Q: What does r²SCAN+rVV10//rev-vdW-DF2 give for Ir(hfac)(CO)2 adsorbed on Ir(111) (hfac: hexafluoroacetylacetonate) (remark: the same calculation in rev-vdW-DF2 missed its lab check on binding energies)?
A: The G_ads (harmonic), 10 Pa, 200 °C is -2.11 eV, the G_ads (harmonic), 10 Pa, 300 °C is -1.79 eV and the G_ads (harmonic), 10 Pa, 400 °C is -1.47 eV.